DFT results

We ran RPBE on C_i at the CoSi2(111)/3C-SiC(111) CSL interface (both surfaces Si-terminated) (1 solute per 1.10 nm², 9:13 surface unit cell match, twist angle 13.9°, SiC strain 1.5% and 1.5%) (remark: not checked against measurements; an idealized interface, with no sites tried inside the SiC; it's nearly two separate defects in one place) and found that its segregation energy from its most stable form, which pushes one Co off its site into an interstice, in bulk CoSi2 (negative if bound) (most stable site) is -1.95 eV.